Computed values

At the HSE06 hybrid DFT level, PrCuPb (space group P63/mmc) shows a conductivity-to-relaxation-time ratio (undoped, a direction, 300 K) of 190 ×10¹⁸ per Ω m s, a conductivity-to-relaxation-time ratio (undoped, a direction, 600 K) of 190 ×10¹⁸ per Ω m s, a conductivity-to-relaxation-time ratio (undoped, a direction, 900 K) of 190 ×10¹⁸ per Ω m s, an undoped conductivity σ along lattice vector c divided by scattering time τ at 300 K of 80 ×10¹⁸ per Ω m s, an undoped conductivity σ along lattice vector c divided by scattering time τ at 600 K of 82 ×10¹⁸ per Ω m s and an undoped conductivity σ along lattice vector c divided by scattering time τ at 900 K of 86 ×10¹⁸ per Ω m s.